First-principles data

We ran OFR2 on orthorhombic Ta2Mo2CN3 in Pmm2 and found that its density of electronic states g(E) within roughly 0.2 eV on either side of the Fermi level is 0.348 states/eV per atom.

When tetragonal BaPdGe3 in I4mm (at 2 GPa) is calculated with SCAN, the density of electronic states g(E) within roughly 0.2 eV on either side of the Fermi level is 0.358 states/eV per atom.

We ran DFT (PBEsol) on hexagonal Ni6HfAl in P-6m2 and found that its density of electronic states g(E) within roughly 0.2 eV on either side of the Fermi level is 0.905 states/eV per atom, its G_Hill is 71.36 GPa, its Young's modulus (Voigt–Reuss–Hill average) is 191.3 GPa, its single-crystal elastic constant C11 is 298.4 GPa, its single-crystal elastic constant C12 is 157.7 GPa and its single-crystal elastic constant C13 is 134.7 GPa.

When hexagonal Zr4InC2S in P-6m2 is calculated with DFT-LDA, the density of electronic states g(E) within roughly 0.2 eV on either side of the Fermi level is 0.255 states/eV per atom.